- bare Pd(111) surface, surface Pd atom (bonded to 9 Pd, and to O of the adsorbate; 0.1 Å above the adsorbate-free surface's top heavy atom) beside intact adsorbed acetic acid, coverage 0.95 per nm²: RPBE ΔSCF on r2SCAN+rVV10 geometries Pd 3d5/2 core-level binding energy relative to E_F (calibrated against one experimental peak) 335.05 eV, Pd 3d5/2 binding energy shift relative to the substrate peak -0.03 eV